DFT results

## YSeI in No. 59, under biaxial strain of -3% in the (001) plane, other dimensions fixed
MACE-MPA-0+D3(BJ) (machine-learned potential) results
remark: without LO-TO splitting
top optical phonon: 236 cm-1

## LaYAl2 in Amm2
SevenNet-l3i5 (machine-learned potential) results
remark: without LO-TO splitting
top optical phonon: 271 cm-1

## RaB2H6 in No. 160
r2SCAN meta-GGA results
remark: without LO-TO splitting
top optical phonon: 2318 cm-1

## kesterite Ag2ZnSiS4, uniaxially strained by +1.6% along [110], zero transverse strain
HSE06 hybrid DFT results
remark: without LO-TO splitting
top optical phonon: 498 cm-1

## MnCoRuSn in No. 47
r2SCAN meta-GGA results
remark: without LO-TO splitting
top optical phonon: 269 cm-1

## Al5As3Bi2 in No. 160
MACE-MPA-0 (machine-learned potential) results
remark: without LO-TO splitting
top optical phonon: 348 cm-1

## ordered AlAs0.5Sb0.5 in No. 31, pressurized to 4.5 GPa
DFT (PBEsol) results
remark: without LO-TO splitting
top optical phonon: 382 cm-1

## Y2C3N6 in No. 12, -1.5% (001) biaxial strain
HISS results
remark: without LO-TO splitting
top optical phonon: 2184 cm-1

## ordered Ge0.4Si0.6 in No. 166
r2SCAN meta-GGA results
remark: without LO-TO splitting
top optical phonon: 498 cm-1

## BaHOBr in P63mc
SevenNet-l3i5 (machine-learned potential) results
remark: without LO-TO splitting
top optical phonon: 3679 cm-1

## W4Nb7Mo in No. 139
SevenNet-l3i5 (machine-learned potential) results
remark: without LO-TO splitting
top optical phonon: 199 cm-1

## TlO3Cl in R3m
DFT (PBEsol) results
remark: without LO-TO splitting
top optical phonon: 887 cm-1

## Sc3In2Al2N7 in No. 166, -2% (0001) biaxial strain
HSE06 hybrid DFT results
remark: without LO-TO splitting
top optical phonon: 764 cm-1

## L21 FeCo2Ge
r2SCAN meta-GGA results
remark: without LO-TO splitting
top optical phonon: 252 cm-1

## Ti2SnN in No. 166
HISS results
remark: without LO-TO splitting
top optical phonon: 602 cm-1

## CuGaGe in No. 129
DFT (PBEsol) results
remark: without LO-TO splitting
top optical phonon: 216 cm-1

## Hg2PdCu3 in P-3m1
PET-OMat-S (machine-learned potential) results
remark: without LO-TO splitting
top optical phonon: 165 cm-1

## LiNbO3-type zinc metatitanate in No. 161
DFT (PBEsol) results
remark: without LO-TO splitting
top optical phonon: 767 cm-1

## Nb9Fe2Ru in No. 12, -1% (001) biaxial strain
r2SCAN meta-GGA results
remark: without LO-TO splitting
top optical phonon: 275 cm-1

## V5MoN6 in P-62m
PET-OMat-S (machine-learned potential) results
remark: without LO-TO splitting
top optical phonon: 673 cm-1

## CuAl2Se3I in Cm, at 2 GPa
r2SCAN meta-GGA results
remark: without LO-TO splitting
top optical phonon: 398 cm-1

## LaBiAl2O6 in No. 44
HSE06 hybrid DFT results
remark: without LO-TO splitting
top optical phonon: 772 cm-1

## Fe5Ga in No. 65, +1.6% (001) biaxial strain
DFT (PBEsol) results
remark: without LO-TO splitting
top optical phonon: 316 cm-1

## Y2IrAuC in No. 123
PET-OMat-S (machine-learned potential) results
remark: without LO-TO splitting
top optical phonon: 858 cm-1